Simulation summary

According to r2SCAN meta-GGA, tetragonal GaIrSc<sub>2</sub> (space group P4/mmm, no. 123) has an absorption cross section per unit volume of a small sphere in water from 400 to 700 nm of 16 μm²/μm³ and an absorption cross section per unit volume of a small sphere in water from 700 to 1350 nm of 4.0 μm²/μm³. According to r2SCAN meta-GGA, orthorhombic Ta<sub>2</sub>HfSi (space group Cmcm, no. 63) has an absorption cross section per unit volume of a small sphere in water from 400 to 700 nm of 14 μm²/μm³ and an absorption cross section per unit volume of a small sphere in water from 700 to 1350 nm of 4.5 μm²/μm³. At the r2SCAN meta-GGA level, tetragonal In<sub>2</sub>MgBa<sub>3</sub> (space group P4/mmm, no. 123) shows an absorption cross section per unit volume of a small sphere in water from 400 to 700 nm of 34 μm²/μm³ and an absorption cross section per unit volume of a small sphere in water from 700 to 1350 nm of 6.7 μm²/μm³. At the r²SCAN+rVV10 level, orthorhombic GaLaSb<sub>2</sub> (space group C222<sub>1</sub>, no. 20) shows an absorption cross section per unit volume of a small sphere in water from 400 to 700 nm of 12 μm²/μm³ and an absorption cross section per unit volume of a small sphere in water from 700 to 1350 nm of 5.1 μm²/μm³.